Task: estimate the harmonic transition-state theory on r2SCAN+rVV10//rev-vdW-DF2 result for the reaction of adsorbed Ru(CO)5 with adsorbed O to give adsorbed Ru(CO)4 and adsorbed CO2 on Ru(0001) pre-covered with 5.0 O atoms per nm² (cell cross-section 1.59 nm^2) (remark: the same calculation in rev-vdW-DF2 missed its lab check on clean surfaces' barriers; a ligand is bound by another atom than usual; an adsorbed state may be short-lived; the barrier may be far too high, as the path may not begin at the reactant's lowest pose; may be too fast, as any rise to the separated fragments isn't counted).
Answer: log₁₀(k1/s⁻¹), forward step, per site with θ = 1 for each adsorbed reactant, T = 200 °C -15.0, log₁₀(k1/s⁻¹), forward step, per site with θ = 1 for each adsorbed reactant, T = 300 °C -10.0 and log₁₀(k1/s⁻¹), forward step, per site with θ = 1 for each adsorbed reactant, T = 400 °C -6.4

Q: What does PBEsol at r2SCAN's lattice give for the B-Mn pair (B_Ga–Mn_Ga) in GaN (gallium mononitride) (charge 0, C1 symmetry, local vibrational mode: the highest of 9) (remark: may lie within the host's longitudinal optical band)?
A: The ω_harm is 767 1/cm.

Task: estimate the RPBE on r2SCAN geometries result for vacancy-mediated migration of Cr in cubic NbC (columbium carbide) (No. 225) (Nb-site substitutional–vacancy pair, vacancy also on the Nb site).
Answer: transition-state chromium magnetic moment 1.00 μ_B

Task: estimate the optB88-vdW//rev-vdW-DF2 result for SiH3SiHSiH3 on Si-terminated NiSi2(111) with 1.7 preadsorbed PF3 per nm² (cell cross-section 1.15 nm^2) (remark: the same calculation in rev-vdW-DF2 missed its lab check on clean surfaces; an adsorbed state may be short-lived).
Answer: formation energy relative to SiH4(g) and H2(g) -1.11 eV and change in E_ads with respect to the pristine surface (positive = less strongly bound) -0.22 eV

Q: What does HSE06 give for Ga on Mg's site next to Ti on Mg's site in MgO (Fm-3m) (charge -1, spin 1, about C2v symmetry, nucleus: Ti with 6 O at 2.16 to 2.28 Å, part of the defect and with the most spin) (remark: transition-metal guests' couplings missed their lab check; much of the isotropic part may be the PAW potential's error; the orbital term is left out, and may be large)?
A: The ⁴⁷Ti isotropic hyperfine coupling constant is 36.3 MHz.

Q: What does r2SCAN+rVV10 give for calcium and niobium co-doped GaN, rocksalt phase, at 33.3% and 16.7% of the cation sites, respectively (fully relaxed, single Ga24Ca16Nb8N48 SQS)?
A: The ECN of Ga is 4.3, the mean bond length of gallium atoms is 2.040 Å, the ECN of Nb is 4.5, the mean bond length of niobium atoms is 2.043 Å, the ECN of Ca is 5.5 and the mean bond length of calcium atoms is 2.417 Å.

Task: estimate the BEEF-vdW on rescaled rev-vdW-DF2 geometries result for the Sc-terminated ScSi(010) surface with one Sc atom at 4.8 Å depth replaced by In (unit-cell axes c < a < b) (remark: the same calculation in rev-vdW-DF2 missed its lab check on pure metals).
Answer: substitution energy of In for Sc (In referenced to gas-phase InH3 minus 3/2 H2, Sc to solid Sc) 0.85 eV

Task: estimate the HSE06 on r2SCAN geometries result for an O atom (bonded to 2 In and 2 Zn; 2.50 Å from the defect) at an O vacancy with one H 2.3 Å away (charge -1; as H on metal; the missing O was bonded to 3 In and 1 Ga; the metals nearest to the vacant site are Ga at 1.8 Å, In at 2.1 Å, In at 2.3 Å, In at 2.7 Å and Zn at 3.0 Å) in non-crystalline In–Ga–Zn oxide with [In]:[Ga]:[Zn] = 3:1:2 (remark: such values missed their lab check; a learned potential made the glass; the structure isn't a minimum in HSE06; it may ionize in a larger cell; metals trap two of the electrons, and in HSE06 such forms are almost never as stable as charge +1).
Answer: ¹⁷O NMR quadrupolar coupling parameter C_Q 1.77 MHz

Task: estimate the r2SCAN-D4/SMD//B3LYP-D4 with no outer waters result for [Mn(H2O)6]³⁺(aq) + C3H2O4²⁻(aq) ⇌ [Mn(C3H2O4)(H2O)4]⁺(aq) + 2 H2O (ligand, in any protonation state: malonate) (remark: the same calculation in ωB97M-V/SMD missed its lab check; the method's mean absolute error on like measurements is 10.1 log units).
Answer: lg K for complex formation at 25 °C 35.9

Task: estimate the r2SCAN+rVV10 result for V adatom on a free-standing 1T-TiS2 monolayer containing a single top-layer S vacancy (remark: not checked against measurements; a trap on the path costs more to leave; assumes that the spin changes freely).
Answer: penetration barrier from above, relative to the landing site 1.04 eV and penetration barrier from below, relative to the landing site 1.59 eV

Q: What does r2SCAN give for a Ga atom (bonded to 4 O; 3.14 Å from the defect) at interstitial H (charge -1; as H on metal; nearest metals In at 1.8 Å, Ga at 2.2 Å, Zn at 2.6 Å, Zn at 2.7 Å and Ga at 2.9 Å) in non-crystalline In–Ga–Zn oxide with [In]:[Ga]:[Zn] = 5:1:6 (remark: not checked against measurements; a learned potential made the glass; usually not the lowest form at this charge; without the cell's charged background, about 0.2 eV higher per unit of positive charge; with the core hole its sign may differ)?
A: The initial-state chemical shift of the Ga 1s binding energy from its mean in the defect-free film is 0.43 eV and the initial-state chemical shift of the Ga 1s XPS binding energy from the same atom's defect-free value is 0.04 eV.

Task: estimate the HSE06 on r2SCAN geometries result for Zn-doped Ge (Fd-3m, 6.8×10²⁰ cm⁻³, 1.56 at.% substitutional Zn) (periodic arrangement of neutral dopant atoms, undoped bulk r2SCAN cell dimensions, without spin-orbit coupling, E_CBM evaluated at L) (remark: this method missed its lab check; the Fermi level is uncertain).
Answer: absorption-edge blueshift 0.716 eV

Q: What does TASK give for interstitial oxygen near the interface of amorphous Al2O3 on (-201) β-Ga2O3 (0.7 Å into the β-Ga2O3 from interface 1, bonded to 3 Ga at charge +1, bonded to 3 Ga at charge -2) (remark: one site in one model; shallow levels aren't counted; the defect moves or rebonds away from this site; its depth differs with its charge)?
A: The thermodynamically stable charge state with Fermi level at the valence band edge of β-Ga2O3 is 1 e and the stable charge state at EF = CBM of β-Ga2O3 is -2 e.

Task: estimate the r2SCAN+rVV10//rev-vdW-DF2 result for the reaction of adsorbed IrCl(CO)3 with adsorbed Si to give adsorbed Ir(CO)3 and adsorbed SiCl on Ir(111) pre-covered with 7.8 Si atoms per nm² (cell cross-section 1.03 nm^2) (remark: the same calculation in rev-vdW-DF2 missed its lab check on clean surfaces' barriers; a bond is so stretched that an adsorbate may be little more than its pieces; it may split as it lands; the barrier may be far too high, as the path may not begin at the reactant's lowest pose; only an estimate, as no saddle converged).
Answer: ETS − EIS, with the reactants adsorbed separately as the initial state 0.85 eV

Task: estimate the transition-state theory with Eckart tunneling on PW6B95-D3(BJ)//ωB97X-D3(BJ) result for the insertion reaction VOCl3 + SiCl2 → VO(SiCl3)Cl2 in the gas phase (remark: the same calculation in ωB97M-V missed its lab check on rates; part of the path wasn't followed, so the barrier may be higher; overstated, as the saddle lies below the reactants; may be far slower at low pressure).
Answer: log10(k∞/cm³ molecule⁻¹ s⁻¹) at 100 °C -14.0, log10(k∞/cm³ molecule⁻¹ s⁻¹) at 200 °C -14.2, log10(k∞/cm³ molecule⁻¹ s⁻¹) at 300 °C -14.2 and log10(k∞/cm³ molecule⁻¹ s⁻¹) at 400 °C -14.3

Task: estimate the r2SCAN on r2SCAN+rVV10 geometries result for a Cl atom (bonded to Ta, and to Hf of the surface; one of 2 alike) of intact adsorbed TaCl5 on clean m-HfO2(-111) (adsorbed at a surface density of 0.76 × 10¹⁴ per cm²).
Answer: Bader atomic charge q(Cl) in the electronic ground state -0.63 e, Bader charge on core-ionised Cl, counting the hole's positive charge 0.03 e, ΔN_Bader of the adsorbate (core-hole state minus ground state, overestimates charge transfer) 0.18 and highest minus lowest initial-state Cl 2p3/2 core-level shift (CLS) among like atoms 0.23 eV

Task: estimate the r2SCAN ΔSCF on r2SCAN+rVV10 geometries result for an F atom (bonded to C; 3.6 Å above the adsorbate-free surface's top heavy atom; one of 3 alike) of intact adsorbed hexafluoroacetylacetone (enol) on bare, unpassivated (110) GaAs (adsorbed at a surface density of 0.74 × 10¹⁴ per cm²) (remark: not checked against measurements).
Answer: core-level F 1s binding-energy shift (relative to F bonded to C in gaseous Hhfac, F-C 1.35 Å) -2.14 eV, initial-state part of the F 1s shift (relative to F bonded to C in gaseous Hhfac, F-C 1.35 Å) -1.03 eV and final-state (screening) part of the F 1s shift (relative to F bonded to C in gaseous Hhfac, F-C 1.35 Å) -1.11 eV

Q: What does r2SCAN ΔSCF give for an O atom (neighbours Zn at 1.89 Å (which has 3 O), Zn at 1.99 Å (5 O), Zn at 2.00 Å (4 O), In at 2.23 Å (5 O)) in non-crystalline In–Ga–Zn oxide with [In]:[Ga]:[Zn] = 1:3:6 (quenched structure 5, no defects) (remark: not checked against measurements; a learned potential made the glass)?
A: The O 1s chemical shift in binding energy, referenced to the average of all O sites in the defect-free film is -0.01 eV.

Q: What does ωB97X-D3(BJ) give for gaseous Hf(allyl)(NMe2)3⁺ (doublet, cation of: (allyl)tris(dimethylamido)hafnium)?
A: The smallest N-Hf-allyl angle is 107 degrees and the largest N-Hf-allyl angle is 114 degrees.

Task: estimate the HSE06 result for a La atom occupying a Zr lattice site (La_Zr) in tetragonal ZrSiO4 (zirconium(IV) silicate) (No. 141) (μ_tot(q = 0) = 1 μB, μ_tot(q = -1) = 0 μB) (remark: depends on the cell's size; such values missed their lab check).
Answer: ΔE_rel at q = 0, initial geometry q = -1 0.62 eV, mean number of phonons emitted (Huang–Rhys factor) on relaxing in charge state 0 from the charge -1 geometry 14, effective mode energy in charge state 0, one-dimensional 0/-1 configuration coordinate 30 meV and effective mode energy in charge state -1, one-dimensional 0/-1 configuration coordinate 35 meV

Q: What does HSE06 give for the Ga-Sn pair (Ga_Si–Sn_Si) in alpha-quartz silicon(IV) oxide (No. 154) (global-minimum configuration found for each charge state) (remark: the pair may not be bound; not checked against measurements)?
A: The E(0/1-) - E_VBM is 1.55 eV, the rate of change with pressure of ET − EV for the (0/-1) level is 23 meV/GPa and the pressure coefficient of the (0/-1) transition level relative to the conduction band, as depth below the CBM is 82 meV/GPa.

Q: What does r2SCAN give for vacancy-mediated migration of Mo in tetragonal niobium nitride Nb4N3 (No. 139) (Nb-site substitutional–vacancy pair, vacancy also on the Nb site) (remark: not checked against measurements)?
A: The vacancy–solute binding energy, positive for attraction is 0.02 eV.

Q: What does HSE06 ΔSCF on r2SCAN geometries give for the La-vacancy pair (La_Zr–V_O) in monoclinic zirconium(IV) oxide (No. 14) (charge +1, on the O site with 3 Zr at 2.05 to 2.16 Å, atom: Zr with 6 O at 2.04 to 2.16 Å, 2.3 Å from the defect) (remark: such values missed their lab check, which had only other elements)?
A: The Zr 3d XPS chemical shift relative to the defect-free host is 0.40 eV.

Q: What does r2SCAN-D4/SMD//B3LYP-D4 give for Si-Cl bond cleavage in Si(SiH3)3-Cl (cluster model of halogen-etched Si) by aqueous HF2⁻ (1 M etchant, no further explicit water, associative path) (remark: this method missed its lab check; no saddle was found, so a constrained structure stands in for it; in ωB97M-V/SMD it lies below a neighboring minimum, so is no barrier from that side; with so few waters the separated reactants lie too high, so the etchant seems too reactive)?
A: The Gibbs free energy difference ΔG at 25 °C of transition state 1 (Si-F formation accompanied by H transfer) with respect to the sum of the isolated reactants is 21.5 kJ mol⁻¹.